Simulation summary

A free-standing 0.76 nm diameter [001] nanowire of Ni2Si (space group Pnma) (30 atoms per repeat, as Ni20Si10) was studied in PBEsol on rescaled r²SCAN geometries, where its highest atom-resolved magnetic moment equals 0.16 Bohr magnetons, its min. on-site moment μ_min (negative if antiparallel to μ_max) equals 0.00 Bohr magnetons and its Σμ_i over all atoms in the 30-atom cell equals 1.10 Bohr magnetons.
Within PBEsol on rescaled r²SCAN geometries, a free-standing (110) nanofilm (thickness 0.22 nm) of Ru2Al3 (space group I4/mmm) (1 monolayer) is found to have a highest atom-resolved magnetic moment of 0.92 Bohr magnetons, a min. on-site moment μ_min (negative if antiparallel to μ_max) of -0.92 Bohr magnetons and a Σμ_i over all atoms in the 5-atom cell of 0.00 Bohr magnetons.
A freestanding NW (wire axis ∥ [110], D = 0.78 nm) of W2N (space group I41/amd) (24 atoms per unit cell, composition W16N8) was studied in RPBE on rescaled r²SCAN geometries (remark: partly reconstructed from the ideal cut; functionals differ widely on its moments; its moments gain little, and may vanish with more k-points), where its highest atom-resolved magnetic moment equals 0.15 Bohr magnetons, its min. on-site moment μ_min (negative if antiparallel to μ_max) equals -0.02 Bohr magnetons and its Σμ_i over all atoms in the 24-atom cell equals 0.26 Bohr magnetons.
Within r2SCAN meta-GGA, a free-standing (112) nanofilm (thickness 1.09 nm) of NbP (space group I41md) (10 atomic layers thick, inequivalent surfaces, Nb-terminated top covered by an ordered hydrogen overlayer at 3.4 atoms nm⁻²) (remark: magnetic here, unlike the bulk, perhaps spuriously; functionals differ widely on its moments) is found to have a highest atom-resolved magnetic moment of 0.27 Bohr magnetons, a min. on-site moment μ_min (negative if antiparallel to μ_max) of -0.01 Bohr magnetons and a Σμ_i over all atoms in the 21-atom cell of 0.36 Bohr magnetons.
A free-standing (110) nanofilm (thickness 1.09 nm) of TaN (space group Fm-3m) (7-atomic-layer-thick film) was studied in r2SCAN meta-GGA (remark: magnetic here, unlike the bulk, perhaps spuriously), where its highest atom-resolved magnetic moment equals 0.32 Bohr magnetons, its min. on-site moment μ_min (negative if antiparallel to μ_max) equals -0.01 Bohr magnetons and its Σμ_i over all atoms in the 14-atom cell equals 0.73 Bohr magnetons.
Within r2SCAN meta-GGA, (0001) cleavage with Co replacing Ru atoms at the fracture plane in Ru (space group P63/mmc) (3.95 Co atoms/nm² (1 per 4 primitive surface cells), charge-neutral supercell, cleaved between atomic layers 2.13 Å apart) is found to have a max. atomic magnetic moment (rigid opening displacement δ = 2.2 Å) of 1.96 Bohr magnetons and a maximum local magnetic moment at large rigid separation of 1.96 Bohr magnetons.
A free-standing 2.98 nm thick (10-10) film of Co (space group P63/mmc) (28 atomic layers, both faces Co-terminated and cut 0.71 Å above the next layer) was studied in DFT (PBEsol) (remark: a lower magnetic state may have been missed), where its highest atom-resolved magnetic moment equals 1.76 Bohr magnetons, its min. on-site moment μ_min (negative if antiparallel to μ_max) equals 1.56 Bohr magnetons and its Σμ_i over all atoms in the 28-atom cell equals 44.62 Bohr magnetons.
Within r2SCAN meta-GGA, a free-standing 0.73 nm thick (100) film of OsSi (space group Pm-3m) (5 atomic layers, both faces Si-terminated) (remark: a lower magnetic state may have been missed; magnetic here, unlike the bulk, perhaps spuriously; functionals differ widely on its moments; another spin state competes) is found to have a highest atom-resolved magnetic moment of 0.21 Bohr magnetons, a min. on-site moment μ_min (negative if antiparallel to μ_max) of 0.00 Bohr magnetons and a Σμ_i over all atoms in the 5-atom cell of 0.76 Bohr magnetons.
A free-standing (100) nanofilm (thickness 0.98 nm) of Nb3Al (space group Pm-3n) (7 atomic layers thick, with two Al/Nb-terminated surfaces) was studied in PBEsol on rescaled r²SCAN geometries (remark: functionals differ widely on its moments), where its highest atom-resolved magnetic moment equals 0.00 Bohr magnetons.
A freestanding NW (wire axis ∥ [111], D = 1.97 nm) of Ta (space group Im-3m) (periodic cell containing 48 atoms) was studied in RPBE on rescaled r²SCAN geometries, where its highest atom-resolved magnetic moment equals 0.00 Bohr magnetons.
Cleavage along a (111) plane decorated with F interstitials in Rh (space group Fm-3m) (4.0 F atoms/nm² (1 per 4 primitive surface cells), charge-neutral supercell, cleaved between atomic layers 2.19 Å apart) was studied in r2SCAN meta-GGA (remark: r2SCAN probably overstates the clean faces' magnetism), where its max. atomic magnetic moment (rigid opening displacement δ = 0.65 Å) equals 0.49 Bohr magnetons, its max. atomic magnetic moment (rigid opening displacement δ = 0.9 Å) equals 0.60 Bohr magnetons, its max. atomic magnetic moment (rigid opening displacement δ = 1.4 Å) equals 0.66 Bohr magnetons, its max. atomic magnetic moment (rigid opening displacement δ = 2.2 Å) equals 0.68 Bohr magnetons and its maximum local magnetic moment at large rigid separation equals 0.68 Bohr magnetons.
Within RPBE on rescaled r²SCAN geometries, a free-standing (110) nanofilm (thickness 0.22 nm) of Os2Al3 (space group I4/mmm) (1 monolayer) is found to have a highest atom-resolved magnetic moment of 1.00 Bohr magnetons, a min. on-site moment μ_min (negative if antiparallel to μ_max) of 0.00 Bohr magnetons and a Σμ_i over all atoms in the 5-atom cell of 1.99 Bohr magnetons.
A free-standing (100) nanofilm (thickness 1.73 nm) of NbAs (space group I41md) (10-atomic-layer-thick film) was studied in r2SCAN meta-GGA (remark: magnetic here, unlike the bulk, perhaps spuriously; functionals differ widely on its moments), where its highest atom-resolved magnetic moment equals 0.56 Bohr magnetons, its min. on-site moment μ_min (negative if antiparallel to μ_max) equals -0.20 Bohr magnetons and its Σμ_i over all atoms in the 40-atom cell equals 0.84 Bohr magnetons.
A freestanding NW (wire axis ∥ [110], D = 0.64 nm) of ScAl (space group Pm-3m) (8 atoms per unit cell, composition Al4Sc4) was studied in RPBE on rescaled r²SCAN geometries, where its highest atom-resolved magnetic moment equals 0.18 Bohr magnetons, its min. on-site moment μ_min (negative if antiparallel to μ_max) equals 0.00 Bohr magnetons and its Σμ_i over all atoms in the 8-atom cell equals 0.60 Bohr magnetons.
A freestanding NW (wire axis ∥ [110], D = 1.84 nm) of TiN (space group Fm-3m) (84 atoms per unit cell, composition Ti42N42) was studied in PBEsol on rescaled r²SCAN geometries, where its highest atom-resolved magnetic moment equals 0.34 Bohr magnetons, its min. on-site moment μ_min (negative if antiparallel to μ_max) equals -0.34 Bohr magnetons and its Σμ_i over all atoms in the 84-atom cell equals 0.42 Bohr magnetons.
A freestanding NW (wire axis ∥ [100], D = 2.04 nm) of MoSi2 (space group I4/mmm) (78 atoms per unit cell, composition Mo26Si52) was studied in RPBE on rescaled r²SCAN geometries (remark: functionals differ widely on its moments; its moments gain little, and may vanish with more k-points), where its highest atom-resolved magnetic moment equals 0.26 Bohr magnetons, its min. on-site moment μ_min (negative if antiparallel to μ_max) equals -0.05 Bohr magnetons and its Σμ_i over all atoms in the 78-atom cell equals 0.68 Bohr magnetons.